DFT results

formula, space group, system, method, remark, result
fluorite-type PtAl₂, Fm3̄m, r²SCAN geometry, LAK, -, ballistic conductance per area (across the (001) plane) 0.927 ×10¹⁵ S/m²; ballistic conductance per area (across the (110) plane) 0.898 ×10¹⁵ S/m²; ballistic conductance per area (across the (111) plane) 0.926 ×10¹⁵ S/m²
Si–N bond-breaking reaction between H₃PO₄ and Si(OH)₂-NH in the Si3N4 model ring Si(OH)₂NH(SiH₂NH) under aqueous conditions, -, "extra explicit waters: 3, etchant: 1 M, mechanism: associative, path: alternative to the lowest found", ωB97M-V/SMD//B3LYP-D4, "this method missed its lab check; rough, as a constrained structure stands in for a saddle; ωB97M-V's Si-N barriers are far below those from measured etch rates", Gibbs energy barrier at 25 °C (largest rise from the reactants or any minimum reached first) 14.2 kJ/mol
isolated neutral Sc–Ir diatomic system, -, "lowest-lying state found, measured from the free-atom dissociation limit", scalar-relativistic LDA, "not checked against measurements; lacks spin-orbit coupling, which matters here", interaction energy (1 Å apart) 129.3 eV; interaction energy (1.1 Å apart) 75.51 eV; interaction energy (1.2 Å apart) 42.38 eV; interaction energy (1.3 Å apart) 21.73 eV; interaction energy (1.4 Å apart) 8.966 eV; interaction energy (1.5 Å apart) 1.224 eV
F at the Mo(110)/β-Si₃N₄(0001) coincidence interface, -, "one solute per 1.05 nm² of interface, lattice-matched at 15:2 surface cells with a 19.5° twist, mismatch strain of 3.6% and 1.5% taken up by Si₃N₄", DFT-r2SCAN, "this method missed its lab check; an idealized interface, with no sites tried inside the Si3N4; a lower, rearranged form isn't counted; the fracture surfaces are metastable", Rice-Wang change in the work of separation per solute atom (negative if embrittling) (solute on the Mo fracture surface) -0.80 eV; change in the work of separation per area (solute on the Mo fracture surface) -0.12 J/m²
Ir atom dissolved interstitially in amorphous Ni₅₅W₄₅, -, "initial guess: largest voids, structure relaxed, mean across sites", DFT-r2SCAN, a learned potential made the glass, Bader charge of Ir (at the easiest hop's saddle) -0.96 e; Bader volume of Ir (at the easiest hop's saddle) 17.7 Å³; magnetic moment of Ir (at the easiest hop's saddle) 0.0 μB; distance from Ir to its nearest atom (at the easiest hop's saddle) 2.32 Å
a-InZnO (In:Zn = 1:5), -, "defect-free, melt-quenched sample 2", HSE06 ΔSCF on r2SCAN geometries, such values missed their lab check; a learned potential made the glass, change in the mean binding-energy difference O 1s less In 3d (relative to crystalline In2O3) -0.16 eV; change in the mean binding-energy difference O 1s less Zn 2p (relative to crystalline ZnO) -0.43 eV
single F-for-O substitution in an amorphous InGaZnO₄ model obtained by cooling at 3 K ps⁻¹, -, "O site, original bond lengths Ga–O 1.85 Å, Zn–O 1.97 and 2.14 Å, In–O 2.21 Å, EF at the CBM, referenced to ½F₂ and ½O₂", DFT-HSE06, a learned potential made the glass; not checked against measurements; one site in one model; includes a lasting rearrangement of the glass, formation energy (charge -1) 1.04 eV
reaction 10 Mo(s) + (CH3)3CNH2(g) → 4 Mo2C(s) + Mo2N(s) + 11/2 H2(g), -, -, r2SCAN+rVV10//rev-vdW-DF2, not checked against measurements, electronic reaction energy -0.18 eV; reaction free energy with each gas at 1 bar (200 °C) -3.91 eV; reaction free energy with each gas at 1 bar (300 °C) -4.42 eV; reaction free energy with each gas at 1 bar (400 °C) -4.95 eV
COH(ads) → CO(ads) + H(ads) on Al-terminated RuAl(100), -, -, harmonic transition-state theory on optB88-vdW//rev-vdW-DF2, the same calculation in rev-vdW-DF2 missed its lab check on barriers, "log10 of the forward rate constant in s⁻¹ (200 °C) 4.7; log10 of the forward rate constant in s⁻¹ (300 °C) 6.1; log10 of the forward rate constant in s⁻¹ (400 °C) 7.1; log10 of the backward rate constant in s⁻¹ (300 °C, per site at unit coverages) -5.1"
"methylated amorphous SiO2 (a model of SiOCH), with 2.8 Si-CH3 and 1.4 OH per nm²", -, "reaction O-H* + Ru(tmm)(CO)3 → O-Ru(CO)3(tmm·H)* (Ru(tmm)(CO)3 = tricarbonyl(trimethylenemethane)ruthenium) at a full inhibitor layer of 1,3-dimethylimidazol-2-ylidene (bound by IMe + H* → C5H9N2*; 0.7 per nm²), 1.45 nm² cell", ωB97M-V//r2SCAN+rVV10, not checked against measurements; one patch of a glass that a learned potential made; the slab may have a lower form, reaction energy (from the separated reactants to the adsorbed products) -0.59 eV
ordered Hf₀.₅Zr₀.₅O₂, Pc, "interstitial H atom, polar orthorhombic phase, Hf and Zr in alternate (001) planes, charge -1, C1 symmetry, local vibrational mode: the highest of 3", DFT-r2SCAN, -, "harmonic wavenumber 1564 cm-1; harmonic wavenumber (96-site cell, one k-point) 1562 cm-1; harmonic wavenumber (D in place of the defect's H) 1118 cm-1"
amorphous TiO₂ surface with an OH density of 4.1 nm⁻², -, "H2 adsorbed on a full inhibitor layer of butylphosphonic acid (bound by BuPO3H2 + OH* → PC4H10O3* + H2O; 3.4 per nm²), in-plane cell area 1.46 nm²", r2SCAN+rVV10, one patch of a glass that a learned potential made, "change in the cell's dipole moment on adsorption (positive if its positive end points outward) -0.02 e Å; zero-point correction to the adsorption energy 0.04 eV; harmonic entropy of adsorption (250 °C, 1 bar) -60 J/(mol K)"
amorphous Al₂O₃ surface with an OH density of 7.2 nm⁻², -, "reaction O-[C6H15Si]* + MoO2Cl2 → O-MoOCl2(O[C6H15Si])* at a full inhibitor layer of butyl(dimethylamino)dimethylsilane (bound by SiMe2(nBu)(NMe2) + H* → SiC6H15* + C2H7N; 2.7 per nm²), less one molecule per cell,, in-plane cell area 1.11 nm²", optB88-vdW//r2SCAN+rVV10, not checked against measurements; one patch of a glass that a learned potential made; the reference layer relaxed to a lower form; the slab has a lower form, reaction energy (from the separated reactants to the adsorbed products) -1.22 eV
w-AlN with 25% of the cation sites occupied by Mg and 25% by Zr (dopants filling adjacent c-planes in sequence), -, "no applied stress or strain, modeled with an Al₂₄Mg₁₂Zr₁₂N₄₈ cell", DFT-HSE06, this method missed its lab check, calculated band gap (counting any defect levels) 2.96 eV
Rh adatom on a free-standing 1H-MoS₂ monolayer with a nearest-neighbour S divacancy in the top layer, -, "adsorption from the upper side, relaxed", r2SCAN+rVV10, -, Bader charge of Rh -0.08 e; Hirshfeld moment of Rh 0.73 μB; net spin moment 1 μB; shortest Rh-Mo distance 2.48 Å; shortest Rh-S distance 2.61 Å
aqueous cleavage of the Si-N bond of Si(SiH3)(NH2)2-NHSiH3 (a cluster model of silicon-rich nitride) by HF with H3O⁺, -, "associative mechanism, 3 additional explicit waters, preformed etchant complex at 1 mol/L", LC-ωPBE-D3(BJ)/SMD//B3LYP-D4, "this method missed its lab check; in ωB97M-V/SMD it lies below a neighboring minimum, so is no barrier from that side", "Gibbs energy of the first transition state relative to the separated reactants (Si-F forms, 25 °C) -19.9 kJ/mol; Gibbs energy of the third transition state relative to the separated reactants (H transfer, 25 °C) -70.9 kJ/mol"